{"formula": "GeSi7C8", "sg": "P3m1", "xc": "r²SCAN+rVV10", "harmonic mean of the directional hole effective masses [m_0]": 0.602}
{"formula": "Lu2CdS4", "sg": "Fd-3m, cubic", "xc": "LAK", "harmonic mean of the directional hole effective masses [m_0]": 0.519}
{"formula": "Ca3Mn2O7", "sg": "Cmc21", "case": "+3% uniaxial strain along [001]", "xc": "PBEsol", "remark": "doubtful", "harmonic mean of the directional hole effective masses [m_0]": 5.448}
{"formula": "HfZr2TiO8", "sg": "Pm, monoclinic", "case": "-1.5% isotropic strain within the (001) plane", "xc": "PBEsol", "harmonic mean of the directional hole effective masses [m_0]": 3.040, "strain-induced change in total energy [meV per atom]": 2.952, "average in-plane stress (σxx + σyy)/2 (tensile > 0) [GPa]": -1.536}
{"formula": "Sr2AlNbO6", "sg": "P4/mmm, tetragonal", "xc": "PBE", "remark": "doubtful", "harmonic mean of the directional hole effective masses [m_0]": 2.671}
{"formula": "Al3AsSb2", "sg": "Cc, monoclinic", "xc": "SCAN", "harmonic mean of the directional hole effective masses [m_0]": 0.213}
{"formula": "LaHfNO2", "sg": "Pmma, orthorhombic", "case": "at 12 GPa", "xc": "r2SCAN", "harmonic mean of the directional hole effective masses [m_0]": 0.615}
{"formula": "CdInAlO4", "sg": "R3m", "case": "+2% uniaxial strain along [11-20]", "xc": "PBEsol", "remark": "doubtful: the differences between the cells may be largely numerical noise or rounding", "harmonic mean of the directional hole effective masses [m_0]": 2.659}
{"formula": "ZrGeSi2O8", "sg": "P3m1, trigonal", "xc": "r2SCAN", "harmonic mean of the directional hole effective masses [m_0]": 1.837}
{"formula": "ZnSiO3", "sg": "C2/m, monoclinic", "case": "-1.5% strain applied along the [010] axis", "xc": "PBEsol", "remark": "doubtful", "harmonic mean of the directional hole effective masses [m_0]": 1.191}
{"formula": "spinel CdAl2O4", "sg": "Fd-3m, cubic", "xc": "PBE", "remark": "doubtful", "harmonic mean of the directional hole effective masses [m_0]": 0.726}
{"formula": "InGaAlAs3", "sg": "Cm, monoclinic", "xc": "PBEsol", "harmonic mean of the directional hole effective masses [m_0]": 0.092}
{"formula": "GaAl2B2N5", "sg": "Cm, monoclinic", "xc": "PBEsol", "remark": "doubtful", "harmonic mean of the directional hole effective masses [m_0]": 0.835}
{"formula": "tetragonal AgInS2", "case": "-1% isotropic strain within the (110) plane", "xc": "PBEsol", "remark": "doubtful: the gap is so narrow that the bands may be inverted", "harmonic mean of the directional hole effective masses [m_0]": 0.149}
{"formula": "InGaAlN3", "sg": "P3m1, trigonal", "xc": "PBE", "remark": "doubtful", "harmonic mean of the directional hole effective masses [m_0]": 0.365}
{"formula": "GeBi2Te4", "sg": "R-3m, rhombohedral", "case": "ε_biax = +2% in the (0001) plane, all other strains zero", "xc": "LDA", "harmonic mean of the directional hole effective masses [m_0]": 0.071, "strain-induced change in total energy [meV per atom]": 8.057, "average in-plane stress (σxx + σyy)/2 (tensile > 0) [GPa]": 1.973}
{"formula": "ZrSiO4", "sg": "Pmma, orthorhombic", "xc": "SCAN", "remark": "doubtful", "harmonic mean of the directional hole effective masses [m_0]": 1.556}
{"formula": "CaBaHfZrO6", "sg": "Pm", "case": "+2% uniaxial strain along [100]", "xc": "r2SCAN", "remark": "doubtful", "harmonic mean of the directional hole effective masses [m_0]": 2.061}
{"formula": "LiNbO3-type ZnSnO3", "xc": "TPSS", "remark": "doubtful", "harmonic mean of the directional hole effective masses [m_0]": 2.318}
{"formula": "PbZn2SeTe2", "sg": "Imm2, orthorhombic", "xc": "r2SCAN", "remark": "doubtful", "harmonic mean of the directional hole effective masses [m_0]": 0.442}
{"formula": "SrAl2ZrO6", "sg": "R32, rhombohedral", "xc": "PBEsol", "remark": "doubtful", "harmonic mean of the directional hole effective masses [m_0]": 1.923}
{"formula": "YScGaN3", "sg": "Imm2, orthorhombic", "xc": "r2SCAN", "harmonic mean of the directional hole effective masses [m_0]": 0.513}
{"formula": "LiH2OCl", "sg": "Cmcm, orthorhombic", "case": "+1.5% isotropic strain within the (100) plane", "xc": "PBE", "remark": "doubtful", "harmonic mean of the directional hole effective masses [m_0]": 1.798}
{"formula": "K2SnSe3", "sg": "P-1", "xc": "LDA", "remark": "doubtful", "harmonic mean of the directional hole effective masses [m_0]": 0.761}